Simulation summary

1. aqueous conversion of [NbO(O2)(OH)2(H2O)2]⁻ (distorted pentagonal bipyramidal, singlet, ligand bound by 2 O) to [NbO(O2)(OH)2(H2O)]⁻ (octahedral, singlet, ligand bound by 2 O), balanced by liquid water; ligand, in any protonation state: peroxide: PBE0-D3(BJ)/SMD//B3LYP-D4 with no outer waters (remark: not checked against measurements) standard free energy change ΔG° at 25 °C -11.4 kJ mol⁻¹
2. aqueous conversion of [Ru(NH2OH)(OH)(H2O)4]²⁺ (octahedral, doublet, ligand bound by 1 amine N, protonated at O on N) to [Ru(NH2OH)(OH)(H2O)4]²⁺ (octahedral, doublet, ligand bound by 1 O on N, protonated at amine N), ligand, in any protonation state: hydroxylamine: PBE0-D3(BJ)/SMD//B3LYP-D4 with no outer waters (remark: not checked against measurements) standard free energy change ΔG° at 25 °C 7.1 kJ mol⁻¹
3. aqueous conversion of [Co(C4H5O6)(H2O)4]⁺ (octahedral, quartet, ligand bound by 1 alcohol OH and 1 carboxyl O, protonated at alcohol O, carboxyl O and coordinated alcohol O) to [Co(C4H5O6)(H2O)5]⁺ (octahedral, quartet, ligand bound by 1 carboxyl O, protonated at alcohol O ×2 and carboxyl O), balanced by liquid water; ligand, in any protonation state: L-tartrate: LC-ωPBE-D3(BJ)/SMD//B3LYP-D4 with no outer waters (remark: not checked against measurements) standard free energy change ΔG° at 25 °C 14.3 kJ mol⁻¹
4. aqueous conversion of [Al(C5H8NO4)(OH)(H2O)4]⁺ (octahedral, singlet, ligand bound by 1 carboxyl O, protonated at amine N) to [Al(C5H8NO4)(OH)(H2O)3]⁺ (octahedral, singlet, ligand bound by 2 carboxyl O, protonated at amine N), balanced by liquid water; ligand, in any protonation state: L-glutamate: PBE0-D3(BJ)/SMD//B3LYP-D4 with no outer waters (remark: not checked against measurements) standard free energy change ΔG° at 25 °C 7.1 kJ mol⁻¹
5. aqueous conversion of [Sc(OH)(H2O)5]²⁺ (octahedral, singlet) to [Sc(OH)(H2O)6]²⁺ (capped trigonal prismatic, singlet), any H2O consumed or released counted as liquid water: ωB97M-V/SMD//B3LYP-D4 with 12 explicit outer waters and a learned potential's vibrations (remark: not checked against measurements; unsure by about 10 kJ/mol) standard free energy change ΔG° at 25 °C 5.0 kJ mol⁻¹
6. the aqueous conversion of [Cu(C3H6NO3)(H2O)2] (distorted seesaw, singlet, ligand bound by 1 alcohol OH and 1 amine N, protonated at coordinated alcohol O) to [Cu(C3H6NO3)(H2O)] (T-shaped, singlet, ligand bound by 1 amine N and 1 carboxyl O, protonated at alcohol O), balanced by liquid water; ligand, in any protonation state: L-serinate: ωB97M-V/SMD//B3LYP-D4 with no outer waters (remark: not checked against measurements; a structure keeps a stray imaginary mode) standard free energy change ΔG° at 25 °C -10.1 kJ mol⁻¹
7. the aqueous conversion of [Sb(C3H2O4)(OH)2(H2O)]⁻ (seesaw, singlet, ligand bound by 1 carboxyl O) to [Sb(C3H2O4)(OH)2]⁻ (seesaw, singlet, ligand bound by 2 carboxyl O), balanced by liquid water; ligand, in any protonation state: malonate: ωB97M-V/SMD//B3LYP-D4 with 12 explicit outer waters and a learned potential's vibrations (remark: not checked against measurements; unsure by about 10 kJ/mol) standard free energy change ΔG° at 25 °C 8.0 kJ mol⁻¹
8. aqueous conversion of [Ca(OH)(H2O)6]⁺ (capped trigonal prismatic, singlet) to [Ca(OH)(H2O)5]⁺ (octahedral, singlet), any H2O consumed or released counted as liquid water: PBE0-D3(BJ)/SMD//B3LYP-D4 with no outer waters (remark: not checked against measurements) standard free energy change ΔG° at 25 °C -4.0 kJ mol⁻¹
9. aqueous conversion of [Fe(C2H6O7P2)(H2O)4] (octahedral, quintet, ligand bound by 2 phosphoryl O, protonated at alcohol O and phosphoryl O ×2) to [Fe(C2H6O7P2)(H2O)5] (octahedral, quintet, ligand bound by 1 phosphoryl O, protonated at alcohol O and phosphoryl O ×2), balanced by liquid water; ligand, in any protonation state: 1-hydroxyethane-1,1-diphosphonate: LC-ωPBE-D3(BJ)/SMD//B3LYP-D4 with no outer waters (remark: not checked against measurements) standard free energy change ΔG° at 25 °C 22.4 kJ mol⁻¹
10. aqueous conversion of H2P2O7²⁻ (singlet, protonated at phosphoryl O ×2) to H2P2O7²⁻ (singlet, closed by a hydrogen bond from an acidic OH to another of its oxygens, protonated at phosphoryl O ×2), ligand, in any protonation state: pyrophosphate: PBE0-D3(BJ)/SMD//B3LYP-D4 with no outer waters (remark: not checked against measurements) standard free energy change ΔG° at 25 °C -14.8 kJ mol⁻¹
11. conversion of singlet octahedral [AlF₄(H₂O)₂]⁻ to singlet trigonal bipyramidal [AlF₄(H₂O)]⁻ in aqueous solution, any H2O consumed or released counted as liquid water: r2SCAN-D4/SMD//B3LYP-D4 with no outer waters (remark: not checked against measurements) standard free energy change ΔG° at 25 °C -9.1 kJ mol⁻¹
12. the aqueous conversion of [Co(NO3)(OH)(H2O)4] (octahedral, quartet, ligand bound by 1 O) to [Co(NO3)(OH)(H2O)2] (trigonal bipyramidal, quartet, ligand bound by 2 O), balanced by liquid water; ligand, in any protonation state: nitrate: ωB97M-V/SMD//B3LYP-D4 with no outer waters (remark: not checked against measurements) standard free energy change ΔG° at 25 °C -2.6 kJ mol⁻¹
13. the aqueous conversion of [RuO(OH)4] (distorted square pyramidal, singlet) to [RuO2(OH)2(H2O)] (trigonal bipyramidal, triplet), balanced by liquid water: LC-ωPBE-D3(BJ)/SMD//B3LYP-D4 with no outer waters (remark: not checked against measurements) standard free energy change ΔG° at 25 °C 19.2 kJ mol⁻¹
14. the aqueous conversion of [ZrF3(OH)(H2O)4] (dodecahedral, singlet) to [ZrF3(OH)(H2O)2] (octahedral, singlet), balanced by liquid water: PBE0-D3(BJ)/SMD//B3LYP-D4 with no outer waters (remark: not checked against measurements) standard free energy change ΔG° at 25 °C -40.2 kJ mol⁻¹
15. aqueous conversion of [CeCl(H2O)7]³⁺ (square antiprismatic, singlet) to [CeCl(H2O)9]³⁺ (bicapped square antiprismatic, singlet), any H2O consumed or released counted as liquid water: ωB97M-V/SMD//B3LYP-D4 with no outer waters (remark: not checked against measurements) standard free energy change ΔG° at 25 °C 34.7 kJ mol⁻¹
16. aqueous conversion of [Zr(C2H3O2)2(OH)2(H2O)] (pentagonal bipyramidal, singlet, ligand bound by 4 carboxyl O) to [Zr(C2H3O2)2(OH)2(H2O)2] (octahedral, singlet, ligand bound by 2 carboxyl O), balanced by liquid water; ligand, in any protonation state: acetate: ωB97M-V/SMD//B3LYP-D4 with 12 explicit outer waters and a learned potential's vibrations (remark: not checked against measurements; unsure by about 10 kJ/mol) standard free energy change ΔG° at 25 °C 1.0 kJ mol⁻¹
17. the aqueous conversion of [Ru(NO3)(OH)(H2O)4] (octahedral, singlet, ligand bound by 1 O) to [Ru(NO3)(OH)(H2O)3] (octahedral, singlet, ligand bound by 2 O), balanced by liquid water; ligand, in any protonation state: nitrate: LC-ωPBE-D3(BJ)/SMD//B3LYP-D4 with no outer waters (remark: not checked against measurements) standard free energy change ΔG° at 25 °C 8.4 kJ mol⁻¹
18. aqueous conversion of [Fe(NO3)3(H2O)2] (pentagonal bipyramidal, sextet, ligand bound by 5 O) to [Fe(NO3)3(H2O)2] (dodecahedral, sextet, ligand bound by 6 O), ligand, in any protonation state: nitrate: r2SCAN-D4/SMD//B3LYP-D4 with no outer waters (remark: not checked against measurements) standard free energy change ΔG° at 25 °C -2.1 kJ mol⁻¹
19. aqueous conversion of [Ru(N2H4)(H2O)5]³⁺ (octahedral, doublet, ligand bound by 1 amine N) to [Ru(N2H5)(OH)(H2O)4]³⁺ (octahedral, doublet, ligand bound by 1 amine N, protonated at amine N), balanced by liquid water; ligand, in any protonation state: hydrazine: PBE0-D3(BJ)/SMD//B3LYP-D4 with no outer waters (remark: not checked against measurements) standard free energy change ΔG° at 25 °C -9.7 kJ mol⁻¹
20. aqueous conversion of [Ta(C7H3NO4)(OH)3(H2O)] (pentagonal bipyramidal, singlet, ligand bound by 2 carboxyl O and 1 ring N) to [Ta(C7H3NO4)(OH)3] (octahedral, singlet, ligand bound by 2 carboxyl O and 1 ring N), balanced by liquid water; ligand, in any protonation state: dipicolinate: PBE0-D3(BJ)/SMD//B3LYP-D4 with no outer waters (remark: not checked against measurements) standard free energy change ΔG° at 25 °C 16.2 kJ mol⁻¹
21. aqueous conversion of [MoO2(H2PO4)2(H2O)2] (distorted octahedral, singlet, ligand bound by 2 phosphoryl O, protonated at phosphoryl O ×4) to [MoO2(H2PO4)2(H2O)] (octahedral, singlet, ligand bound by 3 phosphoryl O, protonated at phosphoryl O ×4), balanced by liquid water; ligand, in any protonation state: phosphate: r2SCAN-D4/SMD//B3LYP-D4 with no outer waters (remark: not checked against measurements) standard free energy change ΔG° at 25 °C 8.5 kJ mol⁻¹
22. the aqueous conversion of [Ca(SO4)(H2O)5] (distorted pentagonal bipyramidal, singlet, ligand bound by 2 sulfuryl O) to [Ca(SO4)(H2O)6] (capped trigonal prismatic, singlet, ligand bound by 1 sulfuryl O), balanced by liquid water; ligand, in any protonation state: sulfate: ωB97M-V/SMD//B3LYP-D4 with no outer waters (remark: not checked against measurements) standard free energy change ΔG° at 25 °C 7.7 kJ mol⁻¹
23. aqueous conversion of [Pb(H2O)6]²⁺ (pentagonal pyramidal, singlet) to [Pb(H2O)5]²⁺ (square pyramidal, singlet), any H2O consumed or released counted as liquid water: ωB97M-V/SMD//B3LYP-D4 with 12 explicit outer waters and a learned potential's vibrations (remark: not checked against measurements; unsure by about 10 kJ/mol) standard free energy change ΔG° at 25 °C 2.0 kJ mol⁻¹
24. aqueous conversion of [Fe(C4H3O6)(H2O)3] (octahedral, sextet, ligand bound by 1 alcohol O and 2 carboxyl O, protonated at alcohol O) to [Fe(C4H4O6)(OH)(H2O)2] (octahedral, sextet, ligand bound by 1 alcohol OH and 2 carboxyl O, protonated at alcohol O and coordinated alcohol O), balanced by liquid water; ligand, in any protonation state: L-tartrate: LC-ωPBE-D3(BJ)/SMD//B3LYP-D4 with no outer waters (remark: not checked against measurements) standard free energy change ΔG° at 25 °C 9.7 kJ mol⁻¹
25. aqueous conversion of HSO3⁻ (singlet, protonated at O) to HSO3⁻ (singlet, protonated at S), ligand, in any protonation state: sulfite: LC-ωPBE-D3(BJ)/SMD//B3LYP-D4 with no outer waters (remark: not checked against measurements) standard free energy change ΔG° at 25 °C -19.4 kJ mol⁻¹
26. the aqueous conversion of [MoCl(OH)4(H2O)]⁻ (distorted octahedral, triplet) to [MoOCl(OH)2(H2O)]⁻ (trigonal bipyramidal, singlet), balanced by liquid water: r2SCAN-D4/SMD//B3LYP-D4 with no outer waters (remark: not checked against measurements) standard free energy change ΔG° at 25 °C 42.4 kJ mol⁻¹
27. aqueous conversion of [Sc(H2O)7]³⁺ (capped octahedral, singlet) to [Sc(H2O)6]³⁺ (octahedral, singlet), any H2O consumed or released counted as liquid water: PBE0-D3(BJ)/SMD//B3LYP-D4 with no outer waters (remark: not checked against measurements) standard free energy change ΔG° at 25 °C -6.2 kJ mol⁻¹
28. the aqueous conversion of [Zr(HPO4)(OH)2(H2O)3] (pentagonal bipyramidal, singlet, ligand bound by 2 phosphoryl O, protonated at phosphoryl O) to [Zr(H2PO4)(OH)3(H2O)2] (octahedral, singlet, ligand bound by 1 phosphoryl O, protonated at phosphoryl O ×2), balanced by liquid water; ligand, in any protonation state: phosphate: r2SCAN-D4/SMD//B3LYP-D4 with no outer waters (remark: not checked against measurements) standard free energy change ΔG° at 25 °C -2.3 kJ mol⁻¹
29. aqueous conversion of [Co(OH)3(H2O)3] (octahedral, singlet) to [Co(OH)3(H2O)2] (trigonal bipyramidal, quintet), any H2O consumed or released counted as liquid water: LC-ωPBE-D3(BJ)/SMD//B3LYP-D4 with no outer waters (remark: not checked against measurements) standard free energy change ΔG° at 25 °C -13.7 kJ mol⁻¹
30. the aqueous conversion of [MoCl2(OH)4]²⁻ (octahedral, triplet) to [MoOCl2(OH)2]²⁻ (trigonal bipyramidal, triplet), balanced by liquid water: PBE0-D3(BJ)/SMD//B3LYP-D4 with no outer waters (remark: not checked against measurements) standard free energy change ΔG° at 25 °C 8.1 kJ mol⁻¹
31. aqueous conversion of [Mg(NH2OH)(OH)(H2O)4]⁺ (octahedral, singlet, ligand bound by 1 amine N, protonated at O on N) to [Mg(NH2OH)(OH)(H2O)3]⁺ (trigonal bipyramidal, singlet, ligand bound by 1 amine N, protonated at O on N), balanced by liquid water; ligand, in any protonation state: hydroxylamine: r2SCAN-D4/SMD//B3LYP-D4 with no outer waters (remark: not checked against measurements) standard free energy change ΔG° at 25 °C 21.7 kJ mol⁻¹
32. aqueous conversion of [La(NO3)(H2O)7]²⁺ (square antiprismatic, singlet, ligand bound by 1 O) to [La(NO3)(H2O)6]²⁺ (dodecahedral, singlet, ligand bound by 2 O), balanced by liquid water; ligand, in any protonation state: nitrate: ωB97M-V/SMD//B3LYP-D4 with no outer waters (remark: not checked against measurements) standard free energy change ΔG° at 25 °C -7.1 kJ mol⁻¹